Computed values

Crystal; Symmetry; Case; Method; Remark; Result
bixbyite In2O3; Ia-3; Ba-for-In substitution (Ba_In), In(S6) site, q = -1, without phonon-carrier scattering; PBEsol (partly with r²SCAN force constants) + T-matrix and Boltzmann transport; "the same calculation in r2SCAN missed its lab check on dopants that give free carriers; the defect's scattering is probably a little low; rough, as an atom is too loosely held to be harmonic"; "lattice thermal conductivity at 300 K (1e17 defects/cm³) 12.8 W/(m K); lattice thermal conductivity at 300 K (1e18 defects/cm³) 12.6 W/(m K); lattice thermal conductivity at 300 K (1e19 defects/cm³) 11.7 W/(m K); lattice thermal conductivity at 300 K (1e20 defects/cm³) 9.12 W/(m K); lattice thermal conductivity at 300 K (1e21 defects/cm³) 4.93 W/(m K)"
rhombohedral LaAlO3; R-3c; N on O's site, net spin 1 μB at charge +2 and 2 μB at charge +1, in a metastable form at charge +1; HSE06 hybrid DFT; "one charge is never the lowest (negative U); a lower electronic state was found"; "transition level above valence band (+2/+1) 4.63 eV; transition level below conduction band (+2/+1) 0.83 eV"
a-InGaO (In:Ga = 2:1); -; "O atom (bonded to 3 In and 1 Ga; 3.97 Å from the defect) at an O vacancy (charge +2; the missing O was bonded to 4 In; nearest metals In at 2.2 Å, In at 2.4 Å, In at 2.6 Å, In at 2.7 Å and In at 3.5 Å)"; r2SCAN meta-GGA; "not checked against measurements; a learned potential made the glass; without the cell's charged background, about 0.2 eV higher per unit of positive charge; with the core hole its sign may differ"; "initial-state O 1s binding-energy shift (relative to its element's mean in the defect-free film) -0.11 eV; initial-state O 1s binding-energy shift (relative to the same atom without the defect) 0.18 eV"
electron-impact ion-pair formation from gas-phase WCl5(NiPr2) yielding WCl5⁻ and rearranged NiPr2⁺; -; -; r²SCAN-D4//ωB97X-D3(BJ); not checked against measurements; thermochemical threshold energy at 0 K 3.54 eV
amorphous Na2Si2O5; -; reaction Si-O + HF → Si-F + H-O of one molecule with one Si-O bond, at one 1.64 Å bond picked as typical, with the attacked Si bonded to 4 O, and the leaving O to 2 Si at an angle of 130° to the bond; r²SCAN+rVV10; "a learned potential made the glass; other bonds change too"; "zero-point correction to the energy of the molecule beside the bond before it reacts (relative to the free gas and the empty glass) 0.05 eV; zero-point correction to the reaction energy (from the free gas and the empty glass) 0.08 eV"
Pt; Fm-3m; migration of the S interstitial; r²SCAN+rVV10 + harmonic transition-state theory on rescaled r²SCAN geometries and vibrations; "not checked against measurements; run without spin, though r2SCAN would give the crystal moments; the small cell strains the interstitial, raising its energy; the small cell strains the saddle, raising its energy; most of the impurity would be trapped at vacancies, so a measured diffusivity would be lower"; "log10 of the diffusivity in m²/s (100 °C) -19.2; log10 of the diffusivity in m²/s (400 °C) -13.5; log10 of the diffusivity in m²/s (800 °C) -10.9; activation energy of diffusion (Arrhenius slope at 400 °C) 0.95 eV; log10 of the diffusion prefactor D0 in m²/s (400 °C) -6.4"
Ba/Mo co-doped tetragonal ZrO2 (P42/nmc) with 3.12% Ba and 3.12% Mo on the cation sites; -; fully relaxed, single Zr30BaMoO64 SQS; DFT (PBEsol); the same calculation in r2SCAN+rVV10 missed its lab check; "mean static permittivity (at fixed strain) 45.4; lowest principal static permittivity (at fixed strain) 22.5; middle principal static permittivity (at fixed strain) 51.9; highest principal static permittivity (at fixed strain) 61.8"
Si at the Σ13(431)[-111] symmetric tilt GB in bcc W; -; on W sites, solute coverage 3.91 atoms/nm²; r²SCAN + Landauer transport; "this method missed its lab check on pure metals' clean boundaries; the solute changed the boundary's structure; the functionals differ widely on the added resistance; may not be converged"; "specific resistance added to the clean boundary's 0.040 fΩ m²; specific resistance 1.52 fΩ m²; mean electron reflection probability 55.6 %; Landauer conductance per area 0.3656 ×10¹⁵ S/m²"